When [TiO(C₃H₂O₄)(OH)₂]²⁻(aq) + C₃H₄O₄(aq) ⇌ [Ti(C₃H₂O₄)₂(OH)₂]²⁻(aq) + H₂O (ligand, in any protonation state: malonate) is calculated with ωB97M-V/C-PCM//B3LYP-D4 with no outer waters (remark: not checked against measurements, and ωB97M-V/SMD's mean absolute error on binding constants is 9.3 log units), the log K value for the reaction at 25 °C is 15.8.
We ran r2SCAN-D4/SMD//B3LYP-D4 with no outer waters on [WO₃(C₂H₄NO₂)(OH)]²⁻(aq) + C₂H₅NO₂(aq) ⇌ [WO₃(C₂H₄NO₂)₂]²⁻(aq) + H₂O (ligand, in any protonation state: glycinate) (remark: not checked against measurements, and ωB97M-V/SMD's mean absolute error on binding constants is 9.3 log units) and found that its log K value for the reaction at 25 °C is 2.3.
When the aqueous equilibrium [Ge(OH)4] + C9H7NO ⇌ [Ge(C9H6NO)(OH)3] + H2O (ligand, in any protonation state: 8-hydroxyquinolinate) is calculated with PBE0-D3(BJ)/SMD//B3LYP-D4 with 12 explicit outer waters (remark: not checked against measurements, and ωB97M-V/SMD's mean absolute error on binding constants is 2.5 log units), the log K value for the reaction at 25 °C is 4.9.
When the aqueous equilibrium [Sn(C3H2O4)(OH)2(H2O)2] + C3H4O4 ⇌ [Sn(C3H2O4)2(H2O)2] + 2 H2O (ligand, in any protonation state: malonate) is calculated with ωB97M-V/SMD//B3LYP-D4 with 12 explicit outer waters (remark: not checked against measurements, and ωB97M-V/SMD's mean absolute error on binding constants is 2.5 log units), the log K value for the reaction at 25 °C is 1.7 and the ΔG°_rxn(25 °C) is -9.8 kJ mol⁻¹.